Q: What does r2SCAN meta-GGA give for a Ge vacancy near the interface of SiO2 on relaxed Si0.25Ge0.75(001) (4.7 Å into the Si0.25Ge0.75 from interface 2, at a site bonded to 3 Ge + 1 Si) (remark: one site in one model; shallow levels aren't counted; includes a wider rearrangement of the stack; a broken-symmetry spin state)?
A: The stable charge with the Fermi level at the VBM of Si0.25Ge0.75 is -1 e and the stable charge with the Fermi level at the CBM of Si0.25Ge0.75 is -2 e.